Calculated properties

Ge2H4O2SSe [Pc, no. 7] | HSE06+BSE | binding energy E_bind of the lowest momentum-direct exciton 0.675 eV | 589 nm refractive index with excitonic contributions included 2.272